Computed values

When LaNiZn intermetallic in Pnma, #62 is calculated with r²SCAN, the electric field gradient V_zz at La is -7.13 ×10²¹ V/m², the asymmetry parameter of the electric field gradient at La is 0.33, the magnitude of e²qQ/h at the La site is 35.5 MHz, the frequency of the uppermost La NQR line is 7.53 MHz, the electric field gradient V_zz at Ni is 6.46 ×10²¹ V/m² and the asymmetry parameter of the electric field gradient at Ni is 0.42.
When SnK2S6O21 in P-3, #147 is calculated with r²SCAN, the E_above_hull is 0.0 meV/atom, the E_coh per atom is 4.26 eV per atom, the mass density is 2.63 g/cm³ and the energy of formation including the spin-orbit interaction is -1.517 eV per atom.